amorphous Ge–Si–Sb–Se (12 at.% Ge, 7 at.% Si, 22 at.% Sb and 59 at.% Se) by r2SCAN with HSE06's shift (remark: a learned potential made the glass; this method failed a lab check: Tauc gap, between like materials) → theoretical Tauc gap 1.55 eV
amorphous SnInGeSiOx (Sn:In:Ge:Si = 67:17:9:7) by r2SCAN with HSE06's shift (remark: a learned potential made the glass) → theoretical Tauc gap 2.47 eV, n (λ = 633 nm) 2.012
amorphous HfAlOx (Hf:Al = 75:25) by r2SCAN with HSE06's shift (remark: a learned potential made the glass) → theoretical Tauc gap 5.51 eV, n (λ = 633 nm) 1.996
amorphous HfNbGeOx (Hf:Nb:Ge = 59:26:15) by r2SCAN with HSE06's shift (remark: a learned potential made the glass) → theoretical Tauc gap 4.39 eV, n (λ = 633 nm) 2.091